crystal, functional, shortest bond from adsorbate C to surface Ir [Å], shortest bond from adsorbate O to surface Ir [Å], longest C-C bond length within the adsorbate [Å], C-O bond length within the adsorbate [Å]
CH₂C(O)CHCHCHCH/Ir(211), rev-vdW-DF2, 2.00, 2.08, 1.48, 1.30